First-principles data

Formula & Symmetry & System & Method & Electron affinity [eV] \\
\hline
Sr$_{2}$Ti$_{2}$AsSbOF$_{2}$ & I4mm & (100) slab, 8.1 Å thick film & r2SCAN & 2.4 \\
SrS$_{2}$O$_{6}$ & - & isolated sheet & HSE06 & 1.8 \\